ordered Sc0.5Ga0.5N (P4/mmm, No. 123) by WC -> energy of mixing from ScN and GaN in the Fm-3m structure 86.27 meV/atom